Simulation summary

Within r2SCAN, an O atom (bonded to 2 In and 1 Ga; 3.52 Å from the defect) at interstitial H (charge -1; as a hydroxyl; nearest metals In at 2.5 Å, In at 2.7 Å, Zn at 2.8 Å, In at 2.8 Å and In at 3.1 Å) in low-density a-InGaZnO₄ (ρ = 5.24 g/cm³) (remark: not checked against measurements; a learned potential made the glass; metals trap two of the electrons, and in HSE06 such forms are almost never as stable as charge +1; includes a lasting rearrangement of the glass; without the cell's charged background, about 0.2 eV higher per unit of positive charge; with the core hole its sign may differ) is found to have an initial-state oxygen 1s core-electron binding energy minus its mean value in the film without defects of 0.10 eV and a ΔE_B(O 1s, initial state) with respect to the same site in the defect-free cell of 0.23 eV.